Simulation summary

formula, symmetry, system, theory, remark, defect formation enthalpy ΔHf [eV]
Al4Zr2C5, R-3m, "neutral C vacancy (next to 3 Al and 3 Zr), 33-atom cell, from the pure elements", PBEsol, -, 0.7
aluminum gallium phosphide (Al₂GaP₃), P3m1, "neutral antisite gallium on the phosphorus sublattice (Ga_{P}) (next to 1 Al and 3 Ga), 24 atoms per supercell, pure elements as reference", LDA, doubtful: it includes the strain energy of another functional's geometry, 2.3
molybdenum nitride (MoN), P6₃/mmc, "neutral vacant molybdenum site (Va_{Mo}) (site 1 of 2), Mo-rich environment, 32 atoms per supercell", PBE, -, 1.0
nickel silicide (NiSi), Pmmn, "neutral vacant nickel site (Va_{Ni}), Si-rich environment, 32 atoms per supercell", r2SCAN+rVV10, doubtful: it includes the strain energy of another functional's geometry, 1.1
magnesium zirconium titanium oxide (Mg₄ZrTiO₈), C2/m, "neutral vacant oxygen site (Va_{O}) (next to 3 Mg and 1 Ti), 28 atoms per supercell, pure elements as reference", WC, doubtful: it includes the strain energy of another functional's geometry, 6.5
YSc4N5, I4/mmm, "neutral N vacancy (next to 5 Sc and 1 Y), 50-atom cell, from the pure elements", PBEsol, -, 3.2
Al₅P₄As, R3m, "neutral vacant phosphorus site (Va_{P}) (site 1 of 4), 30 atoms per supercell, pure elements as reference", LDA, -, 4.2
rock-salt PbSe, Fm-3m, "neutral Pb interstitial, 32-atom cell, Pb-rich", PBEsol, doubtful, 2.6
ZrTiSi2, Pmn21, "neutral Zr vacancy, 32-atom cell, from the pure elements", PBE, -, 3.9
indium gallium oxide (InGa₃O₆), R3, "neutral fluorine interstitial defect (Fᵢ), 40 atoms per supercell, pure elements as reference", PBEsol, -, 1.7
hafnium tantalum niobium nitride (HfTa₂Nb₃N₆), Pm, "neutral carbon interstitial defect (Cᵢ), 24 atoms per supercell, pure elements as reference", PBEsol, -, 4.7
SnSiO₄, Cmmm, "neutral antisite tin on the silicon sublattice (Sn_{Si}), biaxially strained by +0.8% in the (001) plane (tetragonal {001}), cell of 24 atoms, relative to the elemental phases", rSCAN, doubtful: it includes the strain energy of another functional's geometry, 2.7
Cd3Zn5S4Se4, P1, "neutral Cd vacancy (site 3 of 3), 32-atom cell, from the pure elements", MACE-MPA-0 (machine-learned potential), -, 2.4
magnesium cadmium zinc oxide (MgCd₂Zn₃O₆), P3m1, "neutral vacant zinc site (Va_{Zn}) (site 1 of 3), 36 atoms per supercell, pure elements as reference", LDA, -, 5.9
aluminum nitride (AlN), R3̄m, "neutral vacant aluminum site (Va_{Al}), biaxially strained by +0.8% in the (111) plane, supercell of 32 atoms, nitrogen-rich", MACE-MPA-0 (machine-learned potential), -, 4.6
Ga2AlAs3, Cm, "neutral Al vacancy, 30-atom cell, from the pure elements", PBE, doubtful: it includes the strain energy of another functional's geometry, 3.2